## Ho5Ir3 [P63/mcm], 193Ir Mössbauer spectrum
r2SCAN meta-GGA results
electric quadrupole splitting at the iridium nucleus: -1.96 mm/s
electric field gradient (EFG) Vzz at iridium nuclei: -11.3 ×10²¹ V/m²
EFG asymmetry parameter η at the Ir site: 0.91

## Ca-Pd-Au compound Ca₈Pd₃Au₂ [Cmmm, orthorhombic], 197Au Mössbauer spectrum
r2SCAN meta-GGA results
electric quadrupole splitting at the gold nucleus: -0.72 mm/s
electric field gradient (EFG) Vzz at gold nuclei: -6.79 ×10²¹ V/m²
EFG asymmetry parameter η at the Au site: 0.03